DFT results

## 4H-CdI2, nanosheet, 1-layer
PBE+D3(BJ) results
electron band mass: 0.47 m_0

## 2H-SnS2 in P-3m1, sheet, 1 layer
PBE+D3(BJ) results
electron band mass: 0.38 m_0

## smithsonite (ZnCO3) in R-3c
PBEsol+D3(BJ) results
electron band mass: 0.67 m_0

## Ti2Pt2GeSi in R3m
PBE results
electron band mass: 0.54 m_0